First-principles data

* BaAu3Si in I4mm, (100) surface, 9.3 Å film: TM (remark: doubtful: it includes the strain energy of another functional's geometry) specific surface energy 0.94 J m-2
* Ta4PtNi, (101) surface slab, about 8 Å thick: BEEF-vdW work function φ 4.55 eV
* monoclinic Ca8Ga2Si in #12: MACE-MPA-0 (machine-learned potential) (remark: without LO-TO splitting) highest optical phonon frequency at Γ 192 cm-1
* monoclinic HfZrW2C4 in #12, v_C^0 center (next to 1 Hf, 3 W and 2 Zr), 32-atom cell, from the pure elements: HSE06 (remark: doubtful: it includes the strain energy of another functional's geometry) energy of formation 0.22 eV
* trigonal RbMgCrF6 in #149: HSE06 computed largest energy gap near the Fermi level 5.960 eV, computed HOMO-LUMO gap 5.960 eV, largest local spin magnetic moment μ_spin 2.588 μ_B
* tetragonal SrRhGa3 in #107: PET-MAD-S 1.6 (machine-learned potential) bulk modulus 66 GPa
* orthorhombic LaIrIn2(010) surface in #63, 5.1 Å film: r2SCAN+SOC N(E) within ~0.2 eV of EF 0.896 states/eV per atom
* Sc3Rh in Pnma, (010) surface, 8.4 Å film: PBEsol work function φ 3.00 eV
* cubic HfMnIrRh(110) surface in #216, 8.9 Å film: r2SCAN (remark: doubtful: it includes the strain energy of another functional's geometry) specific surface energy 2.08 J m-2
* BaSi2 in P4332: HSE06 enthalpy of formation -0.39 eV atom⁻¹ [experimental value: BaSi2 (Pnma): formation enthalpy = -36.6 kcal/mol (298 K)]
* tetragonal YGaAl6N8 in #111: HSE06 computed largest energy gap near the Fermi level 3.929 eV, computed HOMO-LUMO gap 3.929 eV
* orthorhombic Y2Ir4RhB4 in #69, Pd_Ir center (site 1 of 2), 1 in 12: r2SCAN N(E) within ~0.4 eV of EF 0.297 states/eV per atom
* trigonal CsMgTlCl6(11-20) surface in #149, 6.6 Å film: HSE06 specific surface energy 0.10 J m-2
* paratellurite (TeO2), Cd_Te center, 1 in 16: HSE06 computed largest energy gap near the Fermi level 2.888 eV, computed HOMO-LUMO gap 0.037 eV [experimental value: undoped TeO2 (P41212): optical gap = 3.5 eV]
* cubic PtN2(001) surface in #205, 12.0 Å film: r2SCAN work function φ 4.94 eV
* monoclinic Hf4ZrS8Te2 in #12: HSE06+D3 computed energy gap 0.48 eV
* triclinic Cd4Hg3SeTe6 in #1, As_Te center (site 3 of 6), 1 in 12: N12 (remark: doubtful: it includes the strain energy of another functional's geometry) substitution energy 1.32 eV
* orthorhombic NbSi2C3 in #44: r2SCAN+SOC average volume per atom 11.6 A^3/atom
* CaCu2As2 in Cmme: r2SCAN lattice parameter along the a axis 5.863 angstrom, unit cell dimension b 5.885 angstrom, lattice constant c 10.20 angstrom
* orthorhombic Ca2Co2GeN in #71: r2SCAN lattice parameter along the a axis 3.843 angstrom, unit cell dimension b 6.049 angstrom, lattice constant c 8.756 angstrom, density ρ 4.645 g cm⁻³, avg. NN distance rNN 2.093 angstrom, mean bond length at the Ge site for 4-fold coordination 2.316 angstrom
* cubic MoZn3 in #221: vdW-DF-cx N(E) within ~0.2 eV of EF 0.251 states/eV per atom, avg. Fermi velocity vF 4.762 10⁵ m/s
* triclinic AuCoF6 in #2: rMS-RPBEl (remark: doubtful: it includes the strain energy of another functional's geometry) enthalpy of formation -1.22 eV atom⁻¹
* triclinic Zr6Si2O15F in #1, middle pair: PBEsol computed largest energy gap near the Fermi level 3.755 eV, computed HOMO-LUMO gap 0.000 eV
* rhombohedral BaRhF6 in #166, O_F center, 1 in 18: PBEsol N(E) within ~0.4 eV of EF 0.510 states/eV per atom, spin polarization P close to the Fermi level -45.90 %, total spin magnetic moment of the cell 4 μ_B, largest local spin magnetic moment μ_spin 0.766 μ_B